First-principles data

crystal	symmetry	theory	remark	result
ZrCuSiAs	P4/nmm, No. 129	r2SCAN + spin-orbit coupling	The undoped crystal's own electrons and holes change the coefficient by 10 μV/K or more up to 10²¹ per cm³ at 300 K, up to 10²¹ at 600 K and up to 10²¹ at 900 K, and the second set's often at heavier doping and lower temperature too. Those values, of which some even have their sign reversed, hang on the overlap, and on giving electrons and holes the same relaxation time. r2SCAN can close a real gap. HSE06 gives these bands no gap	undoped carriers of each sign (300 K) 7.2e+20 per cm³; undoped carriers of each sign (600 K) 7.7e+20 per cm³; undoped carriers of each sign (900 K) 8.7e+20 per cm³
LaIrGe$_3$	I4mm, No. 107	HSE06 + spin-orbit coupling	-	undoped carriers of each sign (300 K) 2.9e+21 per cm³; undoped carriers of each sign (600 K) 2.9e+21 per cm³; undoped carriers of each sign (900 K) 3e+21 per cm³
CuCo$_4$GaS$_8$	F$\bar{4}$3m, No. 216	r2SCAN + spin-orbit coupling	The undoped crystal's own electrons and holes change the coefficient by 10 μV/K or more up to 10¹⁸ per cm³ at 600 K and up to 10²⁰ at 900 K, and the second set's often at heavier doping and lower temperature too. Those values, of which some even have their sign reversed, hang on the gap, and on giving electrons and holes the same relaxation time. r2SCAN usually makes a gap too narrow. HSE06 gives these bands a gap of 1.56 eV	undoped carriers of each sign (600 K) 2.5e+17 per cm³; undoped carriers of each sign (900 K) 7.2e+18 per cm³
ZrOTe	P4/nmm, No. 129	HSE06 + spin-orbit coupling	-	undoped carriers of each sign (600 K) 5.6e+15 per cm³; undoped carriers of each sign (900 K) 3.5e+17 per cm³
Ta3S5	P1	HSE06 + spin-orbit coupling	-	undoped carriers of each sign (300 K) 2.7e+19 per cm³; undoped carriers of each sign (600 K) 6.4e+19 per cm³; undoped carriers of each sign (900 K) 1.2e+20 per cm³
AgMg$_2$InSe$_4$	Cm, No. 8	r2SCAN + spin-orbit coupling	The undoped crystal's own electrons and holes change the coefficient by 10 μV/K or more up to 10¹⁸ per cm³ at 600 K and up to 10¹⁹ at 900 K, and the second set's often at heavier doping and lower temperature too. Those values, of which some even have their sign reversed, hang on the gap, and on giving electrons and holes the same relaxation time. r2SCAN usually makes a gap too narrow. HSE06 gives these bands a gap of 1.15 eV	undoped carriers of each sign (600 K) 9e+16 per cm³; undoped carriers of each sign (900 K) 1.2e+18 per cm³
Ag$_3$In(AsO$_4$)$_2$	C2/m, No. 12	r2SCAN + spin-orbit coupling	The undoped crystal's own electrons and holes change the coefficient by 10 μV/K or more up to 10¹⁸ per cm³ at 600 K and up to 10¹⁹ at 900 K, and the second set's often at heavier doping and lower temperature too. Those values, of which some even have their sign reversed, hang on the gap, and on giving electrons and holes the same relaxation time. r2SCAN usually makes a gap too narrow. HSE06 gives these bands a gap of 2.00 eV	undoped carriers of each sign (600 K) 5.1e+16 per cm³; undoped carriers of each sign (900 K) 1.3e+18 per cm³
ordered Sb$_2$Se$_{0.75}$S$_{2.25}$	P$\bar{1}$, No. 2	r2SCAN + spin-orbit coupling	The undoped crystal's own electrons and holes change the coefficient by 10 μV/K or more up to 10¹⁸ per cm³ at 900 K, and the second set's often at heavier doping and lower temperature too. Those values hang on the gap, and on giving electrons and holes the same relaxation time. r2SCAN usually makes a gap too narrow. In the DFT code and without spin-orbit coupling, HSE06 gives these bands a gap of 1.68 eV	undoped carriers of each sign (600 K) 6.7e+14 per cm³; undoped carriers of each sign (900 K) 8.5e+16 per cm³